Computed values

RPBE//rev-vdW-DF2 run on surface step CCHCHC* + O* → CCHCC* + OH* on the (110) face of tungsten finished: activation energy relative to the separately adsorbed reactants = 2.44 eV
ωB97X-D3(BJ) run on gaseous WHF4, name: tetrafluorohydridotungsten finished: d(W–H) = 1.673 Å, shortest center-to-ligand W-F distance = 1.820 Å, max. central atom-ligand distance d(W-F) = 1.892 Å, θ_min(F–W–F) = 90 degrees, ∠(F–W–F)_max = 179 degrees, minimum bond angle θ(F–W–H) = 91 degrees
r2SCAN+rVV10//rev-vdW-DF2 run on the reaction Al(Me-amd)Cl2* → Al(Me-amd)Cl* + Cl* on Al/Ni-terminated NiAl(110), Me-amd: N,N'-dimethylacetamidinate (remark: this method puts whole depositions too far uphill) finished: reaction energy E_rxn, non-interacting separate adsorbates = 0.13 eV
DFT-HSE06 run on C-type yttrium oxide, Zr-for-Y substitution, lowest-energy configuration for each charge state (remark: not checked against measurements) finished: lowest eigenvalue of the elastic dipole tensor in charge state +1, with the Fermi level at the VBM (positive for lattice expansion) = -7.9 eV, intermediate principal value of the elastic dipole tensor (positive = expansive) for charge state +1, Fermi level at the VBM = -6.9 eV, maximum eigenvalue of the elastic dipole tensor P_ij for q = +1 and E_F = E_VBM (positive = expansive) = -5.6 eV
DFT-r2SCAN run on anatase (titanium dioxide), Mn interstitial migration, path: the lowest for long-range travel, charge +3 (remark: the supercell may bias an open shell's anisotropy; not checked against measurements) finished: minimum eigenvalue of ΔP_ij = P_ij(saddle) − ⟨P_ij(ground state)⟩, averaged over orientations, P being the elastic dipole tensor (positive for expansion) = -6.3 eV, intermediate principal value of the saddle-point elastic dipole tensor relative to the orientation-averaged ground state (positive = expansive) = 3.1 eV, highest principal value of the activation elastic dipole tensor (saddle point minus orientation-averaged ground state, positive for expansion) = 5.5 eV
RPBE-D3//r2SCAN+rVV10 run on C2H4 on OH/H-terminated Si(100)-(2×1), one of each per dimer, with the OH groups all on one side of the dimer row, 0.85 intact molecules per nm² (remark: not checked against measurements; at best metastable, as a reacted form is lower in r2SCAN+rVV10) finished: adsorption energy (negative if bound) = -0.31 eV
TASK on r2SCAN+rVV10 geometries run on TiN(001)/P4mm-BaTiO3(001)/TiN(001) capacitor under short-circuit boundary conditions, 17 cation planes thick, ending in BaO, rock-salt TiN strained to fit the film, abrupt single-domain model (remark: the same calculation in r2SCAN+rVV10 missed its lab check; the electrode is strained by up to 6.1%; carriers spilled into the film in r2SCAN+rVV10, so barriers and fields reflect a pinned band edge, not the interface; includes any change in the interface's bonding) finished: Φ_n(P away from electrode) − Φ_n(P toward electrode) = -0.48 eV
optB88-vdW//rev-vdW-DF2 run on surface decomposition of CH3C(CH)NH2* to CH3C(CH)NH* + H* on the Si termination of CoSi2(111) (remark: the same calculation in rev-vdW-DF2 missed its lab check) finished: E_TS − E_IS, with the adsorbed reactant as initial state = 0.88 eV
HSE06 on r2SCAN geometries run on amorphous InGaZnO4 quenched at 3 K/ps, In atom (bonded to 6 O; 3.88 Å from the defect) at an O vacancy holding two H (charge +2; as one H on metal and a hydroxyl; the missing O was bonded to 2 In and 1 Zn; nearest metals In at 2.1 Å, Zn at 2.1 Å, In at 2.2 Å, Ga at 2.9 Å and Zn at 3.4 Å) (remark: such values missed their lab check, which had only other elements; a learned potential made the glass) finished: quadrupole coupling constant C_Q of ¹¹⁵In = 216 MHz
PBE0-D3(BJ)//ωB97X-D3(BJ) run on gas-phase dissociative electron attachment e⁻ + IrCp(CO)(NCMe) → Ir(CO)(NCMe)⁻ + Cp, NCMe: acetonitrile (remark: not checked against measurements; a ground state's spin is unsure) finished: thermochemical threshold at 0 K = 2.57 eV
transition-state theory on r2SCAN+rVV10 run on individual Cl atom on the (111) surface of Pt (remark: this method missed its lab check on barriers; the program warned about an electronic state) finished: surface-diffusion hop rate per path, lowest-barrier direction, 25 °C = 6.6e+07 s⁻¹, surface-diffusion hop rate per path, lowest-barrier direction, 100 °C = 7.3e+08 s⁻¹, surface-diffusion hop rate per path, lowest-barrier direction, 250 °C = 1.1e+10 s⁻¹, surface-diffusion hop rate per path, lowest-barrier direction, 400 °C = 5.1e+10 s⁻¹
rev-vdW-DF2 run on hydrogen loss from adsorbed C2H2 (C2H2* → CHC* + H*) on the Ni/Si-terminated NiSi(010) slab with bulk axes b < a < c finished: C-H separation at the saddle point for the dissociating bond = 1.59 Å, ν_imag of the transition state (magnitude, slab frozen) = 974 1/cm, Bader charge on the adsorbate in the transition state (net) = -1.66 e, zero-point vibrational energy correction to the forward reaction barrier = -0.19 eV